According to PBE, SnGe4S2Se3 in R3m has an average volume per atom of 23.7 Å3/atom.
According to revPBE, indium aluminum oxide (InAlO3) in R32 has an electron band mass of 0.28 m_0.